Compound & Case & Functional & Remark & log10 k$_{HPL}$ at 100 °C (k in cm³/molecule/s) & log10 k$_{HPL}$ at 200 °C (k in cm³/molecule/s) & log10 k$_{HPL}$ at 300 °C (k in cm³/molecule/s) & log10 k$_{HPL}$ at 400 °C (k in cm³/molecule/s) \\
\hline
gas-phase silylation Pt(CH3)2(cod) + SiH4 → Pt(SiH3)(CH3)(cod) + CH4 & cod: 1,5-cyclooctadiene & transition-state theory with Eckart tunneling on ωB97M-V//ωB97X-D3(BJ) & not checked against measurements & -24.0 & -21.9 & -20.5 & -19.5 \\